Simulation summary

According to HISS, interstitial Si near the interface of SiO2 on Si(001) (model 3) (4.2 Å into the amorphous SiO2 from interface 1, bonded to 4 O at charge +2, bonded to 3 O + 1 Si at charge 0) (remark: one site in one model; shallow levels aren't counted; the defect moves or rebonds away from this site) has a stable charge with the Fermi level at the VBM of Si of 1 e and a stable charge with the Fermi level at the CBM of Si of 0.00 e.

At the HISS level, an O vacancy near the interface of HfO2/SiO2 on Si(001) (model 2) (0.6 Å into the amorphous SiO2 from interface 3, the second interface of SiO2 with HfO2, at a site bonded to 1 Hf + 1 Si) (remark: one site in one model; shallow levels aren't counted; a nearby site is lower; a lower state of another sort isn't counted) shows a stable charge with the Fermi level at the VBM of Si of 2 e and a stable charge with the Fermi level at the CBM of Si of 0.00 e.